ωB97M-V//r²SCAN+rVV10 predicts that the reaction Hf(NMe2)4 → HfC8H24N4(H)* (in which the surface's O-H bond parts, with what it took from the surface in brackets; Hf(NMe2)4 = tetrakis(dimethylamido)hafnium) at a full inhibitor layer of dichlorodimethylsilane (bound by SiMe2Cl2 + H* → SiC2H6Cl* + HCl; 3.3 per nm²) on amorphous HfO2 with 6.7 OH/nm² (1.19 nm² cell) (remark: not checked against measurements; one patch of a glass that a learned potential made) has a TS energy relative to separated reactants of 0.03 eV, an energy barrier with respect to the adsorbed state of 0.96 eV and a ΔE_rxn (separated reactants → adsorbed products) of -0.57 eV.

r²SCAN+rVV10 gives the reaction [C6H5S]* + MoCl5 → Cl* + [C6H5S]MoCl4* at a full inhibitor layer of benzenethiol (bound by PhSH → C6H5S* + ½ H2; 2.8 per nm²) on bare TiN(100) surface (1.78 nm² cell) (remark: not checked against measurements) an E(separated products) − E(separated reactants) of 0.33 eV.

transition-state theory on r²SCAN+rVV10 gives the reaction O-[C3H9Si]* + SiH2I2 → O-SiH2I* + [C3H9Si]I at a full inhibitor layer of (dimethylamino)trimethylsilane (bound by SiMe3(NMe2) + H* → SiC3H9* + C2H7N; 2.8 per nm²), less one molecule per cell, on amorphous SiO2 with 4.1 OH/nm² (1.45 nm² cell, gas at 10 Pa) (remark: not checked against measurements; one patch of a glass that a learned potential made; the slab has a lower form; with estimated vibrations) a log10 of net reaction events per site per second at 250 °C, disregarding competing reactions of -19.3, a log10 of net reaction events per site per second at 400 °C, disregarding competing reactions of -15.2 and a log10 of net reaction events per site per second at 550 °C, disregarding competing reactions of -12.6.

rev-vdW-DF2//r²SCAN+rVV10 gives the reaction AlMe3 → AlMe2* + Me* (AlMe3 = trimethylaluminium) at a full inhibitor layer of aniline (bound by aniline → C6H6N* + ½ H2; 2.7 per nm²), less one molecule per cell, on bare W(110) (1.48 nm² cell) (remark: not checked against measurements) a TS energy relative to separated reactants of -1.66 eV, an energy barrier with respect to the adsorbed state of 0.09 eV and a ΔE_rxn (separated reactants → adsorbed products) of -1.97 eV.

r²SCAN+rVV10 gives MoO2Cl2 adsorbed on a full inhibitor layer of (dimethylamino)trimethylsilane (bound by SiMe3(NMe2) → SiC5H14N* + ½ H2; 2.2 per nm²) on clean Ru(10-10) surface (0.92 nm² cell) (remark: r2SCAN+rVV10's magnetism here may be an artefact) a shortest distance from the molecule's O to the surface's Ru of 1.98 Å, a shortest distance from the molecule's Mo to the surface's Ru of 2.50 Å, a h(Mo) of the precursor above the uppermost heavy atom of the unperturbed layer of -3.7 Å and a sum of the Bader net atomic charges over the adsorbed molecule of -1.14 e.